LDA run on Y₃ScB₈ [P6/mmm, hexagonal] (remark: doubtful: it includes the strain energy of another functional's geometry) finished: ΔH_mix relative to ScB₂ (P6/mmm) and YB₂ (P6/mmm) = 21.07 meV atom⁻¹